orthorhombic Ni₂MgP (space group Pnma), under uniaxial strain of +0.5% in the [001] direction; PBEsol; density of states within about 0.4 eV of the Fermi energy: 0.384 states/eV per atom; energy relative to the unstrained structure: 0.145 meV per atom; uniaxial normal stress (compression negative): 0.650 GPa
hexagonal Ru₆LaDyC₄ (space group P6/mmm), +2.4% (112̄0) biaxial strain; r2SCAN; density of states within about 0.4 eV of the Fermi energy: 0.464 states/eV per atom; spin polarization ratio near the Fermi energy: -15.73 %; largest single-site spin moment (m_max): 4.861 Bohr magnetons
monoclinic V₃Ti₂HfN₆ (space group C2/m), under uniaxial strain of +2% in the [001] direction; LDA; density of states within about 0.4 eV of the Fermi energy: 0.567 states/eV per atom
trigonal Nb₃VS₄Se₄ (space group P3̄m1); PBE+D3(BJ); density of states within about 0.4 eV of the Fermi energy: 0.547 states/eV per atom; spin polarization ratio near the Fermi energy: 2.84 %
Bi2Sr2MgCu2O8 (space group I4/mmm), at 3 GPa; PBE+D3 (remark: doubtful); density of states within about 0.4 eV of the Fermi energy: 0.160 states/eV per atom
trigonal Mo₃O (space group P3̄1c), under 4.5 GPa; PBE; density of states within about 0.4 eV of the Fermi energy: 0.805 states/eV per atom
tetragonal Zn₃Mn (space group P4/mmm), +1.6% (001) biaxial strain; LDA; density of states within about 0.4 eV of the Fermi energy: 0.384 states/eV per atom; largest single-site spin moment (m_max): 2.984 Bohr magnetons; energy relative to the unstrained structure: 2.879 meV per atom; mean in-plane stress σ∥ (positive = tensile): 2.162 GPa; vs measured: unstrained Zn3Mn (α): ordered moment = 2.5 μB (for Mn, neutron diffraction)
orthorhombic LiF₂ (space group Cmce); r²SCAN+rVV10; density of states within about 0.4 eV of the Fermi energy: 0.153 states/eV per atom; maximum zone-centre phonon frequency ω_max of the modelled cell: 494.0 cm-1
tetragonal V₄NbSi₃ (space group I4/mcm), +2.4% (001) biaxial strain; PBEsol; density of states within about 0.4 eV of the Fermi energy: 0.772 states/eV per atom; energy relative to the unstrained structure: 20.71 meV per atom; mean in-plane stress σ∥ (positive = tensile): 9.974 GPa
orthorhombic SnW₃S₈ (space group Imm2); PBE+D3(BJ); density of states within about 0.4 eV of the Fermi energy: 0.193 states/eV per atom
cubic ordered Si₀.₅Ge₀.₅C₂P₄ (space group P4̄3m); PBEsol+D3(BJ); density of states within about 0.4 eV of the Fermi energy: 0.584 states/eV per atom
trigonal Pb₂Si₆C₅Ge₃ (space group P3m1); r2SCAN; density of states within about 0.4 eV of the Fermi energy: 0.237 states/eV per atom